rhodium (Rh) (No. 225), brittle cleavage along a (111) sheet of Re solutes occupying Rh lattice sites, rhenium sheet concentration 4.0/nm², equivalent to 1 in every 4 primitive planar cells, neutral supercell, split at an interlayer distance of 2.19 Å by r²SCAN+rVV10 on r²SCAN geometries (remark: the same calculation in r2SCAN missed its lab check; r2SCAN probably overstates the clean faces' magnetism) => change in relaxed cleavage energy per rhenium atom (energy of segregation from the crystal to the cleaved surface, negative means embrittlement) 0.52 eV, change in relaxed work of separation ΔW$_{sep}$/W$_{sep}$,0 relative to the pure crystal 6.3 %